Simulation summary

Within r2SCAN+rVV10, an N atom (in C12H30N4W; bonded to C and W, and to Hf of the surface) of reacted W(NtBu)2(NMe2)2 (turned into C12H31N4OW (with OH from the slab, on Hf and O)) on hydroxylated monoclinic HfO2(-111) surface (2.3 terminal OH/nm², 2.3 bridging OH/nm²) (coverage 0.57 per nm²) (remark: other products may be lower) is found to have a nitrogen–carbon bond length of 1.51 Å, a nitrogen–tungsten bond length of 1.89 Å, an adsorbate–substrate bond distance d(N–Hf) of 2.38 Å and a Δz above the uppermost heavy atom of the adsorbate-free surface of 0.9 Å. An N atom (bonded to C and Mo; one of 2 alike) of intact adsorbed Mo(NtBu)2(NMe2)2 on a-SiO2 (4.1 F/nm²) (coverage 0.69 per nm²) was studied in r2SCAN+rVV10 (remark: one small patch, and a learned potential made the glass; the surface is metastable, as it has a lower form), where its nitrogen–carbon bond length equals 1.44 Å, its nitrogen–molybdenum bond length equals 1.74 Å and its Δz above the uppermost heavy atom of the adsorbate-free surface equals 1.4 Å.